K$_2$Li$_4$SbAs (space group Pmm2, orthorhombic) by TASK → average electron effective mass 0.58 m0
CaAgAuGeS$_2$Se$_2$ (space group C2, monoclinic) by r²SCAN → average electron effective mass 0.32 m0
TeSeO$_4$ (space group C222$_1$, orthorhombic) by LDA → average electron effective mass 0.92 m0
ScBiSb$_2$Se$_6$ (space group Cm, monoclinic), free-standing 2D crystal, thickness of 2 layers by SG4 → average electron effective mass 0.20 m0
CsK$_2$Br$_3$ (space group P$\bar{3}$m1, trigonal) by EV93 → average electron effective mass 0.42 m0
FrK$_2$NbO$_4$ (space group I$\bar{4}$2m, tetragonal) by LDA → average electron effective mass 0.52 m0
Hf$_3$SnS$_8$ (space group P2/m, monoclinic) by rVV10 → average electron effective mass 0.43 m0
SiBiTe3 (space group R-3) by sX-LDA → average electron effective mass 0.14 m0
RbKMgSnTe$_4$ (space group I222, orthorhombic) by HLE17 → average electron effective mass 0.54 m0
Ba2Pb2HfZr3O12 (space group P-4m2) by HSE → average electron effective mass 0.37 m0
Fr2RbNbTe4 (space group I-42m) by r²SCAN → average electron effective mass 0.85 m0
AgP$_3$O$_8$ (space group C2/m, monoclinic) by LDA → average electron effective mass 0.81 m0